orthorhombic (Pca2_1) Hf0.5Zr0.5O2(001) ferroelectric capacitor with Ti-terminated TiN(111) electrodes at zero bias, single-domain ordered alloy with 8 cation layers, abrupt contacts to rock-salt TiN strained to the film's lattice, zero of polarization at cubic fluorite, polarized toward the top contact, where 1/2 F is added per outermost cation by PBEsol on r²SCAN+rVV10 geometries (remark: not checked against measurements; sensitive to spin) -> out-of-plane E-field in the film (negative if depolarizing) -0.4 MV/cm